DFT results

crystal	space group	system	theory	result
Cu$_3$AsSe$_4$	P$\bar{4}$3m, No. 215	-	PBEsol+D3(BJ)	DOS within ~0.2 eV of E$_F$ 0.466 states/eV per atom
Co2NiPt2	R3m	-	DFT-LDA	DOS within ~0.2 eV of E$_F$ 1.935 states/eV per atom; spin polarization P close to the Fermi level -75.06 %; highest spin moment of any atom 1.865 μB
GaCdCo$_2$Ir$_2$Ti$_2$	P$\bar{4}$m2, No. 115	-	vdW-DF-C09	DOS within ~0.2 eV of E$_F$ 0.399 states/eV per atom
AgNi$_2$RhMg$_4$	R$\bar{3}$m, No. 166	-	r2SCAN meta-GGA	DOS within ~0.2 eV of E$_F$ 0.502 states/eV per atom
Sn$_3$AlMg$_4$Ba$_2$	P$\bar{4}$m2, No. 115	-	r2SCAN meta-GGA	DOS within ~0.2 eV of E$_F$ 0.332 states/eV per atom
CaCo2Ga2	I4/mmm	on the lattice of CaCo2Si2	DFT-LDA	DOS within ~0.2 eV of E$_F$ 0.679 states/eV per atom
Cu$_2$GeTe$_3$	Imm2, No. 44	at 2 GPa	mBEEF	DOS within ~0.2 eV of E$_F$ 0.144 states/eV per atom
LaMg$_4$Ba$_3$	P4/mmm, No. 123	-	rMS-RPBEl	DOS within ~0.2 eV of E$_F$ 0.857 states/eV per atom
YSc2Au3	P4/mmm	-	rev-vdW-DF2	DOS within ~0.2 eV of E$_F$ 0.752 states/eV per atom
MoWNbS$_6$	P3m1, No. 156	-	r2SCAN+D3(BJ)	DOS within ~0.2 eV of E$_F$ 0.290 states/eV per atom
SrBa$_2$In$_3$AsSb$_2$	Amm2, No. 38	-	DFT (PBEsol)	DOS within ~0.2 eV of E$_F$ 0.487 states/eV per atom
ReV	Imma, No. 74	-	r2SCAN meta-GGA	DOS within ~0.2 eV of E$_F$ 0.490 states/eV per atom; mean Fermi velocity ⟨v$_F$⟩ 5.891 10⁵ m/s; shear modulus (VRH average) 152.4 GPa; VRH Young's modulus 390.8 GPa; Poisson's ratio ν$_H$ in the Hill approximation 0.282; longitudinal acoustic velocity (polycrystalline average) 5.941 km/s